DFT results

| crystal | space group | functional | ρ × λ (worst axis) [×10⁻¹⁶ Ω m²] |
|---|---|---|---|
| Cu7Te4 | P-3m1 | r2SCAN meta-GGA | 108 |
| Ti4CuZn | P4/mmm | r2SCAN meta-GGA | 22.9 |
| hexagonal AlFe3Zr2 | P6_3/mmc | r2SCAN meta-GGA | 44.2 |
| NbV4W3 | Pmmm | r2SCAN meta-GGA | 7.88 |
| orthorhombic GaLaRu | Pnma | r2SCAN meta-GGA | 22.7 |
| trigonal As2InZn2 | P-3m1 | r2SCAN meta-GGA | 23.8 |
| monoclinic Ni7Sc3Si4 | C2/m | r2SCAN meta-GGA | 29.5 |
| rhombohedral B3Mo | R-3m | r2SCAN meta-GGA | 33.3 |